DFT results

crystal & system & functional & surface energy γ [J/m2] \\
\hline
L12 TiPt$_{3}$ & (111) slab, 9.0 Å thick film & PET-OMAD-S (machine-learned potential) & 1.79 \\